DFT results

| Crystal | Case | Theory | Remark | ¹⁷O C_Q [MHz] |
|---|---|---|---|---|
| amorphous InGaZnO4 generated with a cooling rate of 3 K/ps | O atom (bonded to 2 In and 1 Zn; 1.79 Å from the defect) at interstitial H (charge +1; as a hydroxyl; nearest metals Ga at 2.3 Å, Ga at 2.6 Å, In at 2.8 Å, In at 3.1 Å and In at 3.1 Å) | LAK on r2SCAN geometries | such values missed their lab check; a learned potential made the glass | 2.59 |